DFT-LDA gives cubic CsGeBr3 [#221] a mean atomic volume of 31 A^3/atom.

EAM (force field) gives hcp Ag (+3% biaxial strain parallel to (0001)) a lowest optical-branch frequency at the BZ center (negative for an imaginary mode) of 84.17 cm^-1.